Within optB88-vdW//rev-vdW-DF2, the reaction AlHI2* → AlHI* + I* on Al/Rh-terminated RhAl(110) (remark: this method puts whole depositions too far uphill; a bond is so stretched that an adsorbate may be little more than its pieces) is found to have a reaction energy E_rxn, non-interacting separate adsorbates of -0.43 eV.
An interstitial Au atom in monoclinic hafnium oxide (charge 0, spin 1/2, about C1 symmetry, nucleus: O with 4 Hf at 2.06 to 2.46 Å and 1 Au at 2.35 Å, 2.35 Å from the atom with the most spin) was studied in HSE06 (remark: this charge is never the stable one), where its oxygen-17 hyperfine interaction tensor eigenvalue closest to zero equals -50.8 MHz, its oxygen-17 hyperfine interaction tensor eigenvalue with the middle absolute value equals -51.0 MHz, its ¹⁷O HFC principal value Aii (greatest in magnitude) equals -87.7 MHz and its core spin-polarisation contribution to A_iso(¹⁷O) equals 9.68 MHz.
The band of the bend of SiH bonded to three Si (2 modes per cell) at the reacting site after the step SbH3(g) → SbH2* + H* (at the two atoms of one dimer (bare Si and bare Si)) on bare silicon (001) surface with a 2×1 reconstruction (2.4 nm² cell) was studied in PBEsol (remark: the product may have lower forms), where its harmonic freq. (intensity-weighted avg.) equals 586 cm-1.
Within optB88-vdW//r2SCAN+rVV10, the reaction O-H* + HfCl4 → O-HfCl3* + HCl at a full inhibitor layer of butanoic acid (bound by nPrCOOH + OH* → C4H7O2* + H2O; 3.4 per nm²) on a-SiO₂ slab with 4.1 surface OH per nm² (1.45 nm² cell) (remark: not checked against measurements; one patch of a glass that a learned potential made; the slab has a lower form) is found to have an E(adsorbed products) − E(separated reactants) of -0.76 eV and an E(separated products) − E(separated reactants) of -0.02 eV.
Within rev-vdW-DF2, Al(CH₃CH(CH₂)CH₃)2* + ScI₃* → Al(CH₃CH(CH₂)CH₃)2I* + ScI₂* on the Al/Sc-terminated Al₃Sc(111) surface (remark: this method missed its lab check; close to its periodic image, so may depend on the cell's size) is found to have an ETS − EIS, with the reactants adsorbed separately as the initial state of 1.39 eV.
An O atom (bonded to 1 Ga at 1.80 Å, 1 Zn at 1.95 Å and 1 In at 2.14 Å; 3.0 Å from the defect's centre; 1.7 Å into the amorphous In3GaZn2O8 from the interface) at an O vacancy with added F (charge +1; 0.6 Å into the amorphous In3GaZn2O8 from the interface) in a stack of amorphous HfO2 on amorphous In3GaZn2O8 was studied in PBEsol ΔSCF on HSE06 geometries (remark: atoms' shifts narrowly missed their lab check; one small model of the interface; includes a wider rearrangement of the stack), where its change in the same atom's O 1s binding energy on introducing the defect equals -0.40 eV, its O 1s core-level shift in the initial-state approximation, with respect to the same atom in the absence of the defect equals -0.48 eV and its screening part of the defect-induced O 1s core-level shift (same atom, with vs. without the defect) equals 0.08 eV.
Within r2SCAN, S incorporated on the O sublattice in cubic strontium titanate is found to have a distance between S and its nearest neighbor O in the +4 charge state of 1.58 Å and a magnitude of the S displacement from its lattice site for defect charge +4 of 0.13 Å.
Within DD-PBE0 + transition-state theory with r2SCAN prefactors, V_O in a-In-Ga-Zn-O (In:Ga:Zn = 1:2:1) (171-atom sample no. 8) (remark: a learned potential made the glass; not checked against measurements; corrected for the glass's own relaxation) is found to have a log10 of the defect diffusion coefficient in cm²/s at 100 °C, with the Fermi level at the CBM and trapping at charge 0 of -32.4, a log10 of the defect diffusion coefficient in cm²/s at 200 °C, with the Fermi level at the CBM and trapping at charge 0 of -25.5, a log10 of the defect diffusion coefficient in cm²/s at 300 °C, with the Fermi level at the CBM and trapping at charge 0 of -21.0 and a log10 of the defect diffusion coefficient in cm²/s at 400 °C, with the Fermi level at the CBM and trapping at charge 0 of -17.9.
Within r2SCAN+rVV10, the etch step *WCl4 + *Cl → WCl5(g) (the W is an adatom, and takes Cl from the terrace) on W(110) with a terrace Cl coverage of 5.3 nm⁻² (1.13 nm² cell) (remark: not checked against measurements; the open-shell product is less sure) is found to have an E_rxn to the isolated products of 5.96 eV and a product desorption energy of 5.52 eV.
the reaction Ni(CH3CH(CH2)CH3)Cl* → NiCl* + CH3CH(CH2)CH3* on Al/Ni-terminated NiAl(110) was studied in harmonic transition-state theory on rev-vdW-DF2 (remark: this method missed its lab check on barriers), where its log10 of the forward rate constant in s⁻¹ at 200 °C equals 5.7, its log10 of the forward rate constant in s⁻¹ at 300 °C equals 6.9, its log10 of the forward rate constant in s⁻¹ at 400 °C equals 7.8 and its log10 of the backward rate constant in site⁻¹ s⁻¹ at 300 °C and unit coverages equals 11.0.
Within LDA, wurtzite AlN with Zn on 16.7% of the cation sites and Hf on 16.7% of the cation sites (stress-free, one quasi-random Al32Zn8Hf8N48 cell) (remark: not checked against measurements) is found to have an a-axis length of 3.193 Å and a c-axis lattice constant of 5.009 Å.
The reaction Ge (adatom) + Si (top layer) → Ge (top layer) + Si (adatom) (an adatom's exchange into the top layer) on adsorbate-free Si(001)-(2×1) strained biaxially by −1.5% in the surface plane (2.29 nm² cell) was studied in transition-state theory on rev-vdW-DF2//r2SCAN+rVV10 (remark: not checked against measurements; a bare dimer is flat rather than buckled in some state; a spin crossing wasn't calculated; its electronic state is in doubt), where its log10 of the rate constant in s⁻¹ at 400 °C equals 4.1, its log10 of the rate constant in s⁻¹ at 600 °C equals 6.2, its log10 of the rate constant in s⁻¹ at 800 °C equals 7.5 and its log10 of the rate constant in s⁻¹ at 1000 °C equals 8.4.
Within ωB97M-V//ωB97X-D3(BJ), the reaction Mo(CO)₂(N₂)⁺(g) → Mo(CO)₂⁺(g) + N₂(g) (remark: not checked against measurements; unsure, as CCSD(T) disagrees; a ground state's spin is unsure) is found to have an energy of dissociation at 0 K of 0.67 eV.
The reaction H2 → H* + H* on amorphous MoO₃ with 4.1 OH/nm² (model of the native oxide on Mo) (1.46 nm² cell) was studied in r2SCAN+rVV10 (remark: not checked against measurements; one patch of a glass that a learned potential made), where its E(adsorbed products) − E(separated reactants), with the surface annealed equals 1.02 eV.
Within r2SCAN+rVV10 with HSE06 band edges, an interstitial Au atom in 2H-tungsten diselenide (P6₃/mmc) (remark: a lower state may be missing) is found to have a highest stable charge state of 1 e and a lowest stable net charge of -1 e.
Within rev-vdW-DF2//r2SCAN+rVV10, the etch step *Ga + *OH + HI(g) → *Ga-I + H2O(g) (HI turning OH into H2O) on OH- and H-covered (101̄0) face of GaN (one OH on each topmost gallium, one H on each topmost nitrogen) (0.99 nm² cell) (remark: not checked against measurements) is found to have a net energy change from isolated reactants to isolated products of -0.67 eV.
Within LAK on r2SCAN geometries, an In atom (bonded to 6 O; 3.31 Å from the defect) at interstitial H (charge -1; as H on metal; nearest metals Ga at 1.5 Å, Zn at 2.5 Å, In at 2.6 Å, Zn at 2.9 Å and In at 3.3 Å) in amorphous InGaZnO4 (cooled at 270 K/ps) (remark: such values missed their lab check, which had only other elements; a learned potential made the glass; usually not the lowest form at this charge) is found to have a ¹¹⁵In NMR quadrupolar coupling parameter C_Q of 269 MHz.
antipolar Pbca HfO₂ co-doped with 3.12% La on the cation sublattice and 1.56% F on the anion sublattice (stress-free, one quasi-random Hf31LaO63F cell) was studied in r2SCAN+rVV10, where its effective coordination number of La equals 6.8, its average bond distance of La to its bonded neighbors equals 2.358 Å, its effective coordination number of Hf equals 6.8, its average bond distance of Hf to its bonded neighbors equals 2.136 Å, its effective coordination number of O equals 3.4 and its average bond distance of O to its bonded neighbors equals 2.136 Å.
Within HSE06, Cl on O's site in a stack of amorphous Al2O3 between Mo(110) electrodes with 6.2 more O per nm² (1.5 Å from the electrode's outer plane at interface 1, at a site bonded to 1 Al + 3 Mo, 8.9×10¹³ per cm²) (remark: one site in one model; includes a wider rearrangement of the stack; not checked against measurements) is found to have a formation energy at the Fermi energy of the electrode, using Cl₂ and O₂ molecules as chemical potential references of 2.97 eV.
Within a collision-limit estimate on PBE0-D3(BJ) with Lindemann falloff, the gas-phase reaction CH2CHCHCH2 → CH2CHCCH2 + H (remark: not checked against measurements) is found to have a log k upper limit (base 10, k in s⁻¹) at 300 °C and 100 Pa N₂ of -18.8.
Ruddlesden-Popper Sr2TiO4 with 2 K for Sr and 2 Ta for Ti in 4 formula units (lowest arrangement found, stress-free, space group P4mm, the ideal Ruddlesden-Popper cell's axes a ≤ b) was studied in r2SCAN+rVV10 (remark: not checked against measurements), where its unit-cell dimension a equals 3.926 Å, its lattice parameter b equals 3.926 Å, its c lattice parameter equals 12.772 Å, its volume per f.u. equals 98.45 Å3 and its mean metal–anion–metal bridging angle between octahedra equals 174.6 degrees.
Within HSE06 ΔSCF, an O atom (bonded to 1 Ga at 1.96 Å, 2 Zn at 1.98 to 2.12 Å and 1 In at 2.09 Å; 2.9 Å from the defect's centre; 2.8 Å into the amorphous InGaZnO4 from the interface) at an O vacancy with added 2 F (charge 0; 2.0 Å into the amorphous InGaZnO4 from the interface) in a stack of simulation model 2 of a non-crystalline SiO₂ layer over non-crystalline InGaZnO₄ (remark: atoms' shifts narrowly missed their lab check; one small model of the interface) is found to have an O 1s binding energy shift relative to the average inside the defect-free amorphous InGaZnO₄ of -0.40 eV.
Nb-doped InGaZnO₄ (R3m, 11.1% of Ga sites substituted, 1.4×10²¹ cm⁻³) (crystal with Ga and Zn in separate layers, periodic array of neutral dopants, at the undoped r2SCAN lattice, site symmetry m, no spin-orbit coupling) was studied in LAK on r2SCAN geometries (remark: not checked against measurements; another form is close in energy, and other methods may prefer it), where its rigid-band Fermi level above the CBM of the pristine host at the same electron density equals 1.309 eV and its g(EF) of the undoped host in the rigid-band model at equal electron concentration equals 2.1e+21 per eV per cm³.
Sn incorporated on the Te sublattice in zincblende cadmium telluride was studied in r2SCAN+rVV10, where its distance between Sn and its nearest neighbor Cd in the +2 charge state equals 2.81 Å, its magnitude of the Sn displacement from its lattice site for defect charge +2 equals 1.78 Å, its distance between Sn and its nearest neighbor Cd in the -1 charge state equals 2.68 Å and its magnitude of the Sn displacement from its lattice site for defect charge -1 equals 0.03 Å.